Within r²SCAN-D4//ωB97X-D3(BJ), the gas-phase abstraction Sc(acac)3 + CH3 → Sc(CH3C(O)CHC(CH2)O)(acac)2 + CH4 (acac: acetylacetonate) (remark: the same calculation in ωB97M-V missed its lab check on activation energies) is found to have an activation enthalpy ΔH‡ at 298 K for the doublet pathway from isolated reactants of 18.6 kJ/mol.